Simulation summary

monoclinic HgSb2SeSCl2 (No. 8), -2% biaxial strain in the (100) plane by hybrid DFT (HSE06) -> longest distance from Hg to its first shell of neighbours 3.844 Å